Simulation summary

zinc-blende Si0.5Ge0.5, W in an interstitial position, ordered alloy, +1 charge state, total spin 1/2, near-C3v symmetry by PBEsol on HSE06 geometries (remark: sensitive to the k-mesh) => spin population summed over all Ge atoms 0.49 electrons, spin population summed over all Si atoms 0.38 electrons, spin population summed over all W atoms 0.13 electrons
Ge, substitutional vanadium impurity, expt. lattice, Q = -1, S = 1, quasi-Td local symmetry by DD-PBE0 on HSE06 geometries => spin population summed over all Ge atoms -0.14 electrons, spin population summed over all V atoms 2.14 electrons
argutite (GeO2), Zn replacing Ge, +1 charge state, S = 3/2, approximate C2h symmetry by PBEsol on HSE06 geometries (remark: another electronic state than HSE06's; not a gapped ground state in this method) => spin population summed over all Ge atoms -0.06 electrons, spin population summed over all O atoms 2.86 electrons, spin population summed over all Zn atoms 0.20 electrons
alpha-quartz SiO2 (P3_221), Ge replacing Si complexed with K in an interstitial position, 0 charge state, S = 1/2, symmetry close to C1 by DD-PBE0 on HSE06 geometries (remark: this charge is never the stable one) => spin population summed over all Ge atoms 0.52 electrons, spin population summed over all K atoms 0.00 electrons, spin population summed over all O atoms 0.47 electrons, spin population summed over all Si atoms 0.01 electrons